First-principles data

Calculations on a Pm substitutional on K (Pm_K) in dipotassium telluride (space group Fm-3m) (optimal growth conditions for forming the defect) with r²SCAN+rVV10 with HSE06 band edges (remark: further charges may be stable) yield a formation energy for E_F in the middle of the band gap of -0.10 eV.